Calculated properties

We ran MS0 on CaAg2Se2 (I4/mmm, tetragonal) (remark: doubtful) and found that its directionally averaged hole effective mass (harmonic mean) is 0.371 m0.

We ran PET-MAD-S 1.6 (machine-learned potential) on PdInSn (P42/mmc, tetragonal) and found that its isotropic shear modulus μ (Hill approximation) is 27.65 GPa, its VRH-averaged elastic modulus E is 74.33 GPa, its c11 is 116.1 GPa, its c12 is 59.46 GPa, its c13 is 62.55 GPa and its c33 is 114.0 GPa.

When Ca5NbO6 (C2/m, monoclinic) (-1.2% uniaxial strain parallel to [100]) is calculated with PET-OMat-S (machine-learned potential) (remark: without LO-TO splitting), the maximum zone-center phonon frequency (no LO-TO splitting) is 428 cm⁻¹.

We ran SevenNet-0 (machine-learned potential) on CsSnO6I (P312) and found that its mean atomic volume is 19.3 A^3/atom.